Simulation summary

Y$_4$NiRh$_2$Pd in R$\bar{3}$m, (11$\bar{2}$3) facet, without spin polarization; DFT (PBEsol); surface energy σ: 1.38 J/m²
V$_2$Mn$_5$Co$_2$Ga$_3$ in Immm, (3 1 0) facet; r2SCAN meta-GGA; surface energy σ: 1.95 J/m²
MgMnB$_4$ in Pbam, (1 1 1) facet; r2SCAN meta-GGA; surface energy σ: 2.36 J/m²
TaSb3O8 in P-1, (11-1) surface; r2SCAN+rVV10; surface energy σ: 0.80 J/m²
NiAs-type BeS, (11$\bar{2}$0) facet; r2SCAN meta-GGA (remark: perhaps lowered by a distortion); surface energy σ: 0.08 J/m²
fluorite-type PtSn2 in Fm-3m, (111) surface; r2SCAN meta-GGA; surface energy σ: 0.56 J/m²
Ti3Al in P63/mmc, (10-10) surface; r2SCAN meta-GGA; surface energy σ: 2.21 J/m²
Cs$_2$TlP$_7$ in Cc, (0 2 1) facet; r2SCAN+rVV10; surface energy σ: 0.25 J/m²
spinel CdIn$_2$Se$_4$, (2 1 0) facet; r2SCAN+rVV10; surface energy σ: 0.58 J/m²
HfTaO$_3$N in Amm2, (0 0 1) facet; r2SCAN meta-GGA; surface energy σ: 1.30 J/m²
Ba$_2$LaLuGa$_2$O$_8$ in P2$_1$, (0 1 1) facet; r2SCAN meta-GGA; surface energy σ: 0.97 J/m²
NbNOF6 in P-1, (1-10) surface; r2SCAN+rVV10; surface energy σ: 0.21 J/m²
MgZn$_4$Te$_5$ in I$\bar{4}$, (1 0 0) facet; r2SCAN meta-GGA; surface energy σ: 0.40 J/m²
Hg$_2$Sn in P$\bar{3}$m1, (01$\bar{1}$4) facet; r2SCAN+rVV10; surface energy σ: 0.43 J/m²
Cu5HgSn2Te4Se4 in P-42m, (110) surface; r2SCAN meta-GGA; surface energy σ: 0.36 J/m²
YIrH$_6$ in R$\bar{3}$m, (01$\bar{1}$2) facet; r2SCAN meta-GGA; surface energy σ: 0.37 J/m²
BaZrO3 in Pm-3m, (11-20) surface; r2SCAN meta-GGA; surface energy σ: 1.32 J/m²
RbAg$_2$Au$_3$ in Cmmm, (1 1 0) facet; r2SCAN meta-GGA; surface energy σ: 0.69 J/m²
Mg$_3$GeBr$_3$ in Pm$\bar{3}$m, (2 2 1) facet; DFT (PBEsol); surface energy σ: 0.17 J/m²
Gd$_2$CoIrB$_4$ in Pmn2$_1$, (1 0 1) facet; r2SCAN+rVV10; surface energy σ: 2.26 J/m²
OF$_2$ in Aea2, (1 2 0) facet; r2SCAN+rVV10; surface energy σ: 0.09 J/m²
(BF$_3$)(PF$_3$) in P2$_1$3, (2 1 1) facet; r2SCAN+rVV10; surface energy σ: 0.03 J/m²
HfTaZnGa$_4$Ge in P2, (0 0 1) facet; r2SCAN meta-GGA; surface energy σ: 1.29 J/m²
Ca$_2$BAsN$_4$ in I$\bar{4}$, (1 2 1) facet; r2SCAN meta-GGA; surface energy σ: 0.90 J/m²
ramsdellite TiO$_2$, (1 0 0) facet; r2SCAN meta-GGA; surface energy σ: 0.65 J/m²; vs experimental value: TiO2 (rutile, P42/mnm): mean surface energy 2.2 J/m² (calorimetry)
LiNbB$_4$ in Immm, (0 1 1) facet; DFT (PBEsol); surface energy σ: 2.18 J/m²
Cd$_2$InAsS$_2$ in Cmc2$_1$, (1 1 0) facet; r2SCAN+rVV10; surface energy σ: 0.53 J/m²
TiTaB2 in Pmc21, (010) surface; DFT (PBEsol); surface energy σ: 3.56 J/m²
(C$_2$H$_6$)(CH$_4$)(HCl)$_2$(PClF$_2$) in P1, (1 1 0) facet; r2SCAN+rVV10 (remark: perhaps lowered by a distortion); surface energy σ: 0.08 J/m²
Zn$_2$AuInTe$_4$ in I$\bar{4}$2m, (1 0 2) facet; r2SCAN+rVV10; surface energy σ: 0.37 J/m²
K$_2$SnSi$_3$O$_9$·H$_2$O in P2$_1$2$_1$2$_1$, (1 2 0) facet; r2SCAN meta-GGA (remark: may be polar); surface energy σ: 1.10 J/m²
ClO$_3$F in R3m, (10$\bar{1}$1) facet; r2SCAN+rVV10; surface energy σ: 0.07 J/m²